Simulation summary

Ge5 Se2 Sn1 Te4 (#8); r2SCAN+rVV10 (remark: doubtful); conduction-band effective mass 0.23 m0
In3 N1 Sb2 (#156); GGA-PBEsol; DOS near E$_F$ (about ±0.2 eV) 0.282 states/eV per atom